Calculated properties

Ga5Al2Sb7 (space group P1), Si substituting for Ga (site 1 of 3), 1 in 10
functional: PBEsol
remark: doubtful
energy of substitution: 1.2 eV

rubidium gold telluride RbAuTe (space group P6<sub>3</sub>/mmc, #194), substitutional K impurity at the Rb site, 1 out of 8
functional: HSE06
remark: doubtful: it includes the strain energy of another functional's geometry
energy of substitution: 0.0 eV

AsGa<sub>4</sub>NP<sub>2</sub> (space group Cm, #8), substitutional Si impurity at the N site, 1 out of 4
functional: r2SCAN+D4
energy of substitution: 1.2 eV

BaSrPtZn (space group R3m), Mg substituting for Sr, 1 in 7
functional: r²SCAN
energy of substitution: 0.8 eV

Mn<sub>2</sub>Al intermetallic (space group I4/mmm, #139), substitutional Co impurity at the Mn site, 1 out of 18
functional: MACE-MPA-0 (machine-learned potential)
energy of substitution: 0.0 eV

SSb<sub>2</sub>SeTe, substitutional Sn impurity at the Sb site (site 4 of 6) in a sheet, 1 out of 18
functional: PBEsol
energy of substitution: 0.0 eV

barium palladium zinc germanide Ba<sub>2</sub>PdZn<sub>4</sub>Ge<sub>3</sub> (space group C222, #21), substitutional Cu impurity at the Zn site (site 3 of 3), 1 out of 12
functional: PBEsol
energy of substitution: 0.3 eV

CuCr2O4 (space group I41/amd), Ag substituting for Cu, 1 in 4
functional: r2SCAN+rVV10
energy of substitution: 1.3 eV

magnesium rhodium boride MgRh<sub>3</sub>B (space group C2, #5), substitutional Zn impurity at the Mg site, 1 out of 6
functional: r2SCAN+SOC
remark: doubtful: it includes the strain energy of another functional's geometry
energy of substitution: 0.6 eV

cesium rubidium cadmium phosphide CsRbCd<sub>2</sub>P<sub>2</sub> (space group P-3m1, #164), substitutional Ge impurity at the P site, 1 out of 8
functional: LDA
remark: doubtful: it includes the strain energy of another functional's geometry
energy of substitution: 1.3 eV

ScTiIr (space group P31m), Mn substituting for Ti, 1 in 9
functional: BEEF-vdW
remark: doubtful: it includes the strain energy of another functional's geometry
energy of substitution: 0.5 eV

Mg2SiO4 (space group P-3m1), Ir substituting for Mg (site 1 of 2), 1 in 12
functional: r²SCAN
energy of substitution: 8.3 eV

C<sub>2</sub>Hf<sub>4</sub>N<sub>5</sub>Zr<sub>3</sub> (space group Cm, #8), substitutional P impurity at the C site (next to 3 Hf and 3 Zr), 1 out of 6
functional: r²SCAN
energy of substitution: 1.3 eV

beta-Al2TiO5 (space group Cmcm), Sb substituting for Ti, 1 in 6
functional: HSE06
remark: doubtful: it includes the strain energy of another functional's geometry
energy of substitution: 7.6 eV

S<sub>3</sub>SeSnTa (space group P3m1, #156), substitutional Cl impurity at the S site (site 2 of 3), 1 out of 12
functional: HSE06+D3(BJ)
energy of substitution: 0.5 eV

ZrNiCuAl intermetallic (space group F-43m, #216), substitutional Au impurity at the Cu site, 1 out of 8
functional: rev-vdW-DF2
remark: doubtful: it includes the strain energy of another functional's geometry
energy of substitution: 0.0 eV